crystal  system  theory  remark  result
reaction Ru(PhEt)(chd)* → Ru(cyclo[C(CH2CH2)CHCHCHCHCH])(chd)* + H* on Ru(10-15) precovered with 1.2 PhEt per nm²  1.69 nm² cell, PhEt: ethylbenzene, chd: 1,3-cyclohexadiene  harmonic transition-state theory on rev-vdW-DF2  this method missed its lab check on clean surfaces' barriers; an adsorbate's ring lies on the surface, and has nearly left its metal; may be too fast, as any rise to the separated fragments isn't counted  200 °C forward rate constant, log10(k/s⁻¹) 3.3; 300 °C forward rate constant, log10(k/s⁻¹) 4.8; 400 °C forward rate constant, log10(k/s⁻¹) 6.0
reaction Ti(CH3CH(CH3)O)3* → Ti(CH3CH(CH3)O)2* + CH3CH(CH3)O* on Si/Ti-terminated C54-TiSi2(131) (axes a < b < c)  -  harmonic transition-state theory on rev-vdW-DF2  this method missed its lab check on barriers; the barrier may be too low, as DFT didn't follow the whole path  200 °C forward rate constant, log10(k/s⁻¹) -1.8; 300 °C forward rate constant, log10(k/s⁻¹) 0.7; 400 °C forward rate constant, log10(k/s⁻¹) 2.5; log10 of the backward rate constant in site⁻¹ s⁻¹ at 300 °C and unit coverages 2.5